DFT results

TiCoNiGe in I-4m2 by r2SCAN with spin–orbit coupling -> MCA constant 0.31 MJ/m³, E_MCA 0.094 meV per magnetic atom, μ₀H_K 2.6 T, dimensionless magnetic hardness (κ) 2.08, theoretical (BH)_max 18 kJ/m³
CoPt3 in P63/mmc by r2SCAN with spin–orbit coupling -> MCA constant 4.18 MJ/m³, E_MCA 1.5 meV per magnetic atom, μ₀H_K 16 T, dimensionless magnetic hardness (κ) 3.57, theoretical (BH)_max 82 kJ/m³, magnetic polarization J (spin only) 0.64 T [measured: Co0.25Pt0.75 (alloy, disordered fcc, Fm-3m): magnetic anisotropy constant = 0.25 MJ/m³ (perpendicular anisotropy energy, (111)-textured 200 Å-class film grown at 200 °C on Pt underlayer); CoPt3 (Pm-3m): saturation magnetisation = 0.377 T]
NbFeB3 in Cmcm by r2SCAN with spin–orbit coupling -> MCA constant 0.0048 MJ/m³, E_MCA 0.0013 meV per magnetic atom
Sc2MnZn6 in P-3m1 by r2SCAN with spin–orbit coupling -> MCA constant 0.022 MJ/m³, E_MCA 0.021 meV per magnetic atom